Simulation summary

Task: estimate the HSE06 result for NaCuTe (sodium copper telluride) in P4/nmm.
Answer: total magnetic moment per atom 0.0 μB per atom